Calculated properties

At the r2SCAN level, bulk GaAs (F-43m) in which S substitutes for 6.25% of the As (N_S = 1.4×10²¹ cm⁻³) (periodic array of neutral dopants, at the undoped r2SCAN lattice, no spin-orbit coupling) (remark: not checked against measurements) shows a Fermi energy measured from the bottom of the conduction band for rigid filling of the undoped host bands with as many electrons of 0.879 eV and a rigid-band density of states at the Fermi level of the undoped host at the same electron concentration of 7.6e+21 per eV per cm³.
At the r²SCAN+rVV10 level, a Pbcn SnO2 (001) slab model (α-PbO2 prototype, 4 cation layers, no substrate) (indexed on a 4.7 × 5.7 × 5.2 Å cell, bare) (remark: not checked against measurements; it may have no barrier to the lower form; only metastable; the k-mesh can miss a band edge) shows an electron affinity χ referenced to the bulk CBM on the side with the higher vacuum level of 6.39 eV and an electron affinity measured from the bulk EC to the lower of the two surface vacuum levels of 6.20 eV.
At the PBE0-D3(BJ)//ωB97X-D3(BJ) level, the gas-phase dissociation BCl2(NMe2) → BCl(NMe2) + Cl (remark: not checked against measurements) shows a bond dissociation energy at 0 K of 5.07 eV.
According to rev-vdW-DF2 on r²SCAN+rVV10 geometries, one HF molecule in Si44N62H26 model of a-SiN:H with 20% hydrogen content (at one cell's bottleneck, in a ring of 8 Si and 8 N atoms, centred 1.42 Å from the nearest atom of the undisturbed glass, closest contact H to N 1.31 Å) (remark: not checked against measurements; the glass is a bond-switching model; for the intact gas, which may also react with the glass; one of the path's saddles is unconfirmed, so the barrier may be too low) has an Ea for permeation (highest transition state on the easiest route through the glass vs. the free gas) of 0.33 eV and an overall diffusion barrier along the optimal minimum-energy path (MEP) through the glass, referenced to the lowest-energy site of 1.04 eV.
At the PBEsol ΔSCF on r²SCAN geometries level, Sr on Hf's site in HfZrO4 (Pc) (polar orthorhombic phase, Hf and Zr in alternate (001) planes, charge -2, atom: O with 1 Zr at 1.99 Å, 1 Hf at 2.01 Å and 1 Sr at 2.26 Å, 2.3 Å from the defect) (remark: such values missed their lab check) shows an O 1s core-level shift relative to the same site in the perfect crystal of -0.74 eV and an O 1s core-level binding energy shift relative to the average over O sites in the perfect crystal of -0.96 eV.
At the HSE06+rVV10 on r²SCAN+rVV10 geometries level, lone zinc atom on a free-standing one-layer 1H-MoSe2 membrane with one missing Se atom in the top face (where it lands from above, in a periodic sheet of 80 atoms) shows a highest occupied level relative to vacuum on the atom side of -5.59 eV and a LUMO energy referenced to vacuum at the atom-bearing face of -4.20 eV.
According to optB88-vdW//r²SCAN+rVV10, the reaction Ru(tmm)(CO)3 → Ru(tmm)(CO)2* + CO (Ru(tmm)(CO)3 = tricarbonyl(trimethylenemethane)ruthenium) at a full inhibitor layer of bis(dimethylamino)dimethylsilane (bound by SiMe2(NMe2)2 + H* → SiC4H12N* + C2H7N; 2.3 per nm²) on hydroxylated m-ZrO2(-111) surface (4.5 bridging OH/nm²) (1.33 nm² cell) (remark: not checked against measurements; from a constrained structure, not a true saddle; the reference layer relaxed to a lower form) has a ΔE‡ relative to the separated reactants of 5.35 eV, an ETS − EIS, with the adsorbed state as initial state (IS) of 5.85 eV and a shift of the transition-state energy by the inhibitor, inhibited less uninhibited surface, each at its best site of 4.72 eV.
At the HISS level, oxygen vacancy near the a-HfO2/a-In3GaZn2O8 interface (6.4 Å into the amorphous In3GaZn2O8 from interface 1) (remark: one site in one model; one charge is only metastable; a lower structure may be missing; the same calculation in HSE06 missed its lab check) shows an ε(+2/+1) − E_VBM, a-In3GaZn2O8 of 4.61 eV.
At the LAK on r²SCAN geometries level, an In atom (bonded to 6 O; to 5 O without the defect; 3.04 Å from the defect) at an O vacancy holding one H (charge -1; as H on metal; the missing O was bonded to 4 In; nearest metals In at 1.7 Å, In at 1.9 Å, In at 2.2 Å, In at 3.1 Å and In at 3.7 Å) in amorphous oxide with a metal composition of In:Ga:Zn = 10:1:1 (remark: such values missed their lab check, which had only other elements; a learned potential made the glass; it may ionize in a larger cell; metals trap two of the electrons, and in HSE06 such forms are almost never as stable as charge +1) shows a ¹¹⁵In nuclear quadrupole coupling constant (C_Q) of -269 MHz.
According to ωB97X-D3(BJ), the product complex of the gas-phase reaction HF + Si(OH)3(Si(OH)3) → SiH(OH)3 + SiF(OH)3 (singlet; second reactant: a molecular model of an oxygen vacancy, which is an Si-Si bond; surface modeled: silica) has a S − ΣS(free reactants) at 298 K, 1 bar of -135.6 J/(mol K) and a net Hirshfeld charge on the first reactant moiety of -0.28 e.
At the HISS + one-dimensional multiphonon theory with HSE06 coupling level, Be on Si's site next to interstitial H in 4H-SiC (P63mc) (on the quasi-cubic site of Si, net spin 1 μB at charge 0 and 0 μB at charge -1, in a metastable form at charge -1) (remark: from an extrapolated curve; near or past the s-wave limit, so it only shows fast capture; such values missed their lab check badly, and real capture can be far faster) shows a σp (direct multiphonon, 300 K, q = -1) of 3.2e-12 cm².
At the r²SCAN+rVV10 with HSE06 band edges level, Zr replacing In in zincblende InP (remark: a further charge may be stable; this method missed its lab check) shows a most positive thermodynamically stable charge state of 1 e and a lowest stable charge state of 0.00 e.
At the LDA level, perovskite-structured SrTiO3 ((111) film clamped to the lattice of SrRuO3, space group C2/c, pseudocubic axes a ≤ b ≤ c) (remark: not checked against measurements; its symmetry isn't settled) shows a cell length a of 3.855 angstrom, a cell length b of 3.857 angstrom, a c-axis length of 3.857 angstrom, a V/f.u. of 57.35 Å^3, a ⟨B–X–B⟩ angle (B = octahedral cation, X = bridging anion) of 170.5 degrees and a max(abs(α − 90°), abs(β − 90°), abs(γ − 90°)) of 0.2 degrees.
At the HSE06 ΔSCF level, an O atom (bonded to 1 Si at 1.65 Å, 1 Hf at 2.22 Å and 1 Zr at 2.30 Å; 3.8 Å from the defect's centre; at the interface) at an O vacancy (charge +2; 0.4 Å into the orthorhombic Hf0.5Zr0.5O2 from the interface) in a stack of orthorhombic Hf0.5Zr0.5O2(100) on amorphous SiO2 (remark: atoms' shifts narrowly missed their lab check; one small model of the interface; the alloy is an ordered stand-in; atoms move off their sites) shows a core-level O 1s binding-energy shift (relative to the mean line inside the orthorhombic Hf0.5Zr0.5O2 without the defect) of 0.77 eV.
According to r²SCAN+rVV10 on rescaled rev-vdW-DF2 geometries, Cl in place of one Sc atom 4.9 Å below the Al/Sc-terminated Al3Sc(111) surface (Cl relaxes off the site) (remark: the same calculation in rev-vdW-DF2 missed its lab check on pure metals) has an E_sub (Cl from HCl(g) − ½H2(g), Sc to Sc(s)) of 4.66 eV.
At the PBE0-D3(BJ)//ωB97X-D3(BJ) level, ZrHCl2 → ZrCl2 + H (gas phase) (remark: not checked against measurements) shows a bond dissociation energy at 0 K of 2.95 eV.
At the r²SCAN+rVV10 level, an antiparallel PtS2 homobilayer with the stacking sequence AbC AcB (sites lettered from the bottom, anions in capitals) shows a vdW gap d_vdW (atomic plane to atomic plane) of 2.922 angstrom, a rigid-layer shear (C) mode frequency of 19.0 cm⁻¹ and an interlayer breathing mode frequency in the rigid-layer approximation of 29.0 cm⁻¹.
According to a mean-field microkinetic model on rev-vdW-DF2 (worse than guessing on published processes), [RhCl(PF3)2]2 + CH3OH thermal ALD of Rh on an Rh(111) substrate (doses: 10 Pa for 2 s then 100 Pa for 10 s, with 5 s purges) (remark: this model missed its lab check; rests on which adsorbates are assumed to crowd each other; the film may be impure; near this end, growth that counts as self-limited may still rise with the dose) has an ALD window lower temperature limit, 50–400 °C scan of 400 °C and an ALD window upper limit (scan range 50–400 °C) of 400 °C.
At the r²SCAN+rVV10 level, a ferroelectric Pca2_1 Hf0.5Zr0.5O2(111) film sandwiched between Ru(0001) electrodes under short-circuit conditions (6 cation planes thick, ordered alloy, hcp Ru strained to fit the film, abrupt single-domain model, polarization counted from cubic fluorite, with 1/2 O removed and 1/2 N added for each outermost cation at its top interface, polarized away from the top interface) (remark: the same calculation in HSE06 missed its lab check) shows an electron Schottky barrier height with polarization pointing away from the interface of 1.66 eV, an electron Schottky barrier height with polarization pointing toward the interface of 2.04 eV, a hole injection barrier at the electrode from which the polarization points away of 2.92 eV and a hole Schottky barrier height with polarization pointing toward the interface of 2.54 eV.
At the r²SCAN-D4/SMD//B3LYP-D4 level, the aqueous oxidation of the Si-Si bond of Si(OH)F-Si on an edge of a ten-atom cage cut from silicon and capped with H, as on a (100) face (a cluster model of silicon) by peracetic acid (3 further explicit waters, etchant at 1 mol/L, multistep oxidation) (remark: this method missed its lab check) shows a ΔG(separated reactants → reactant complex) at 25 °C of 11.6 kJ/mol, a first transition-state free energy with respect to infinitely separated reactants (silicon–oxygen bond formation and hydrogen transfer, 25 °C) of 38.2 kJ/mol, a Gibbs free energy change for forming the intermediate adduct from the separated reactants at 25 °C of 29.5 kJ/mol, a free energy of the second transition state (Si–O bond forming, Si–Si and O–O bonds breaking, hydrogen transfer) with respect to the isolated reactants at 25 °C of 29.7 kJ/mol and a Gibbs free energy of the product complex relative to the separated reactants at 25 °C of -494.2 kJ/mol.
At the PBE0-D3(BJ)/SMD//B3LYP-D4 with no outer waters level, the aqueous conversion of [FeCl2(H2O)4] (octahedral, quintet) to [FeCl2(H2O)2] (tetrahedral, quintet) (balanced by liquid water) (remark: not checked against measurements) shows a standard-state Gibbs free energy change (25 °C) of -13.7 kJ/mol.
According to PBEsol, titanium-doped Hf0.5Zr0.5O2 in the polar Pca2_1 phase, Ti on 6.25% of cation sites ((111) film at -2% biaxial strain, one quasi-random Hf15Zr15Ti2O64 cell, uniform polarization reversal with the polar and spacer layers swapping roles) (remark: not checked against measurements) has a polarisation switching barrier of 45.1 meV per formula unit, an energy of the polarization-reversed state with respect to the starting state, for a fixed dopant arrangement of -0.2 meV per formula unit and a switched charge density along c divided by two (Ps) of 59.3 μC/cm².
At the RPBE//rev-vdW-DF2 level, the reaction NH3* → NH2* + H* on Ru(10-15) precovered with 8.9 O per nm² (1.35 nm² cell) (remark: the layer rearranges into a higher form than its reference, and a lower one may exist; the barrier may be too high, as the path starts above the reactants' lowest state; the search may have missed a lower arrangement of the layer) shows a reaction barrier measured from the adsorbed reactant of 1.53 eV and an ETS − E(separately adsorbed products) of 1.08 eV.
At the PBE0-D3(BJ)/SMD//B3LYP-D4 level, the aqueous cleavage of the Zr-O bond of ZrF3-OZr(OH)3 (a cluster model of ZrO2) by HF (3 further explicit waters, etchant at 1 mol/L, a path on which the metal first binds the new group) (remark: this method missed its lab check; includes the metal's uptake of water; the metal may hold too few waters; forms with a further bridge, which can be much lower, were left out) shows a ΔG(separated reactants → reactant complex) at 25 °C of -69.8 kJ/mol, a first transition-state free energy with respect to infinitely separated reactants (zirconium–fluorine bond formation and hydrogen transfer, 25 °C) of -37.8 kJ/mol, a ΔG(separated reactants → intermediate) at 25 °C, with the bond still intact and a new ligand other than water on the metal of -115.7 kJ/mol, a ΔG_TS2 relative to the free reactants (Zr-O breaking, T = 25 °C) of -65.7 kJ/mol and a Gibbs free energy of the product complex relative to the separated reactants at 25 °C of -76.8 kJ/mol.
According to HSE06 + one-dimensional multiphonon theory, Sn replacing Hf paired with a missing O atom in monoclinic HfO2 (on the O site with 3 Hf neighbours at a mean 2.08 Å, net spin 0 μB at charge +2 and 1 μB at charge +1, in a metastable form at charge +1) (remark: one charge is never the lowest (negative U); near or past the s-wave limit, so it only shows fast capture; such values missed their lab check badly, and real capture can be far faster) has a σn (direct multiphonon, 300 K, q = +2) of 2.4e-14 cm², a σn (direct multiphonon, 150 K, q = +2) of 1.9e-14 cm², a σn (direct multiphonon, 450 K, q = +2) of 3.5e-14 cm², a Cn (300 K, direct multiphonon capture, defect charge q = +2 before capture) of 2.2e-07 cm³/s and an activation energy of the electron capture cross-section near 300 K, charge state +2 of 0.02 eV.
According to r2SCAN, tetragonal (P42/nmc) ZrO2 with Zn on 3.12% of the cation sites and Mo on 3.12% of the cation sites (stress-free, one quasi-random Zr30ZnMoO64 cell) (remark: not checked against measurements) has a ⟨ε∞⟩ of 5.11.
At the binary-encounter-Bethe (BEB) theory on Hartree-Fock orbitals with an ωB97M-V threshold level, gaseous InMe2(NCO) (name: (isocyanato)dimethylindium) (remark: not checked against measurements) shows a total ionisation cross section σ_ion for 70 eV electrons of 13.5 Å², a total ionisation cross section σ_ion for 100 eV electrons of 13.5 Å², a total ionisation cross section σ_ion for 200 eV electrons of 11.3 Å², a total ionisation cross section σ_ion for 500 eV electrons of 6.91 Å² and a total ionisation cross section σ_ion for 1000 eV electrons of 4.28 Å².
At the PBEsol ΔSCF on HSE06 geometries level, a Si atom (bonded to 2 O at 1.64 to 1.67 Å and 2 Si at 2.33 to 2.38 Å; 2.4 Å from the defect's centre; 0.8 Å into the Si from the interface) at a Si vacancy (charge -1; spin moment 1 μB; 1.0 Å into the Si from the interface) in a stack of SiO2 on (110)-oriented Si (remark: atoms' shifts narrowly missed their lab check; one small model of the interface; the mean of any spin-split line; the frozen core made Si's shifts 12% too large in test molecules) shows a Si 2p binding energy shift with respect to the average in the interior of defect-free silicon of 1.24 eV.
According to r2SCAN, As on C's site next to N on C's site in C (Fd-3m) (in its lowest form at each charge) (remark: the pair may not be bound) has a (+2/+1) charge transition level above the VBM of 1.68 eV, a pressure derivative of the (+2/+1) level position above the valence-band maximum of 10 meV/GPa and a shift per unit pressure of the (+2/+1) trap depth measured from the conduction band edge, EC − ET of -5 meV/GPa.
At the rev-vdW-DF2 level, Zn_Cu in Cu(110) (site depth 1.2 Å) (remark: this method missed its lab check on pure metals) shows an energy to replace one copper atom with zinc using the elemental solids as reservoirs of -0.30 eV and an E_segr from a like site at 3.7 Å depth to this site (negative if exothermic) of -0.09 eV.
According to optB88-vdW//rev-vdW-DF2, SiClI(ads) → SiI(ads) + Cl(ads) on Si-terminated IrSi(011) (axes b < a < c) (remark: the same calculation in rev-vdW-DF2 missed its lab check) has a reaction barrier measured from the adsorbed reactant of 0.46 eV.
At the RPA@PBEsol//r²SCAN+rVV10 level, atomic O adsorbed on bare θ-TaN(0001), ending in Ta (coverage 1.12 per nm²) (remark: not checked against measurements; the surface is metastable, as it has a lower form) shows an adsorption energy (negative if bound) of -7.92 eV.